DFT (PBEsol) predicts that the BiAs3Se6(010) surface in P2_1/m (film 7.7 angstroms in thickness) has an E_vac − E_VBM of 5.28 eV. DFT (r2SCAN) predicts that the (100) surface of Cd2OSe in Pnma (12.0 Å film) has an E_vac − E_VBM of 5.11 eV.